Simulation summary

Bi2O3(SeO4) (space group P1)
functional: r2SCAN
elastic stiffness C44: 35.9 GPa
elastic stiffness C55: 25.2 GPa
elastic stiffness C66: 25.6 GPa
elastic stiffness C14: 0.2 GPa
elastic stiffness C15: -0.2 GPa
elastic stiffness C16: 8.1 GPa

Ba₂CuCr₂F₁₄ (space group C2/c)
functional: r²SCAN+U
effective mass of electrons: 31.00 mₑ

K₂Ga₂As₂O₇ (space group P3̄m1)
functional: r2SCAN
DOS effective mass md* of the conduction band: 3.0 mₑ
effective density of states for electrons at T = 300 K: 1.3e+20 cm⁻³
energy separation to the next conduction band: 0.69 eV
hole effective mass mh*: 4.4 mₑ
valence band DOS mass: 12 mₑ
valence band effective density of states Nv at 300 K: 9.9e+20 cm⁻³

Y2Sc2Rh (space group C2/c)
functional: r2SCAN
local magnetic moment on Y: 0.12 μB
local magnetic moment on Sc: 0.07 μB